Simulation summary

Sc₆As₄TeS (#12) (+1% uniaxial strain along [001]) was studied in r²SCAN, where its maximum distance from As to its first-shell neighbors equals 2.772 Å and its mean strain normal to the load axis equals -0.241 %.
Within HSE06, B₆As₅Sb (#8) (+1% biaxial strain in the (001) plane) is found to have a maximum distance from As to its first-shell neighbors of 2.134 Å and an ε⊥ (normal to the (001) plane) of -0.451 %.
Within r²SCAN, VNiAs (#62) (+2% uniaxial strain along [100]) is found to have a maximum distance from As to its first-shell neighbors of 2.644 Å and a mean strain normal to the load axis of -0.572 %.